Computed values

Zn2TeO5 (space group C2/c); G₀W₀@r²SCAN (with r²SCAN's spin-orbit coupling added); calculated spin-orbit-corrected G0W0 minimum direct gap 3.80 eV; calculated G0W0+SOC direct–fundamental gap difference 0.23 eV
ScInTe3 (space group R3m); r2SCAN meta-GGA; high-frequency dielectric constant 9.72
CaMnGeO4 (space group Pnma); r²SCAN+U; bulk modulus B0 104 GPa
Li2InAlTe4 (space group I-4); HSE06+D3; total magnetic moment per atom 0.00 Bohr magnetons per atom
Ir3Se8 (space group R-3); r2SCAN meta-GGA; total magnetic moment per atom 0.00 Bohr magnetons per atom
Hf7SiO16 (space group P1), (01-1) surface; r2SCAN meta-GGA; surface energy per unit area 1.26 J/m2
cubic Laves phase LaNi2; r2SCAN meta-GGA; total magnetic moment per atom 0.00 Bohr magnetons per atom
Cu2ZnSnSe2S2 (space group Fmm2); r2SCAN meta-GGA; formation energy -0.52 eV per atom